Computed values

Compound & Space group & Theory & E$_{form}$ [eV atom⁻¹] \\
\hline
UReB$_2$ (uranium rhenium boride) & Pnma & r2SCAN & -0.5 \\
CaZn(SeCN)$_4$ & P-1 & r2SCAN & -0.1 \\
NaYCu$_2$O$_4$ (sodium yttrium copper oxide) & P4/mmm & HSE06 & -1.8 \\
MgRhH (magnesium rhodium hydride) & P4/mmm & r2SCAN+rVV10 & -0.5 \\
LiSmSe₂ & P3m1 & r2SCAN+rVV10 & -1.9 \\
potassium isocyanate & Amm2 & r2SCAN & -1.1 \\
YZnSi & P-6m2 & r2SCAN+rVV10 & -0.7 \\
Ni$_3$Si$_7$P$_{10}$ & C222 & r2SCAN & -0.3 \\
PbCd$_5$Ti$_7$O$_{20}$ (lead cadmium titanium oxide) & P1 & r2SCAN & -2.5 \\
ZrOsP (zirconium osmium phosphide) & P-62m & PBEsol & -1.0 \\
La$_3$MgO$_4$N & P4/mmm & HSE06 & -2.8 \\
intermetallic CaLuPd$_2$ & Fm-3m & r2SCAN & -0.8 \\
FeIrB$_4$ (iron iridium boride) & Pmm2 & r2SCAN & -0.1 \\
TlBAs2 & I-42d & r2SCAN & 0.2 \\
Cs$_3$Cd$_2$I$_2$Br$_5$ & I4/mmm & r2SCAN+rVV10 & -1.5 \\
Cs2Ni3Se4 & Fmmm & r2SCAN+rVV10 & -0.8 \\